Simulation summary

Q: What does r2SCAN meta-GGA give for NReTi$_{2}$ [R$\bar{3}$m] (remark: the crystal is unstable)?
A: The exothermicity of the reaction with Mg(s) is 0.10 eV per Mg atom.

Task: estimate the vdW-DF-cx result for Hf$_{2}$MgN$_{2}$ [P$\bar{3}$m1] (remark: the crystal is unstable).
Answer: exothermicity of the reaction with Mg(s) 0.18 eV per Mg atom

Q: What does r2SCAN meta-GGA give for Ti3N [R-3m]?
A: The exothermicity of the reaction with Mg(s) is 0.00 eV per Mg atom and the first-step mass gain due to Mg uptake is 0.0 %.

Task: estimate the r2SCAN meta-GGA result for H-phase AlNTi$_{2}$.
Answer: exothermicity of the reaction with Mg(s) 0.00 eV per Mg atom and first-step mass gain due to Mg uptake 0.0 %